Simulation summary

## free-standing ZrO2 slab (parent phase: monoclinic P21/c, orientation: (-111), cation layers: 6), bare, doped with 2 N for O and 1 O vacancy per 44 Å² cell, dopants in the outermost cation layer
r²SCAN+rVV10 results
remark: not checked against measurements
mean change on doping in the bond vectors of cation layer 1, counted from the face near the dopants: 0.41 Å
mean change on doping in the bond vectors of cation layer 2, counted from the face near the dopants: 0.07 Å
mean change on doping in the bond vectors of cation layer 3, counted from the face near the dopants: 0.02 Å
mean change on doping in the bond vectors of cation layer 4, counted from the face near the dopants: 0.01 Å
mean change on doping in the bond vectors of cation layer 5, counted from the face near the dopants: 0.00 Å
mean change on doping in the bond vectors of cation layer 6, counted from the face near the dopants: 0.01 Å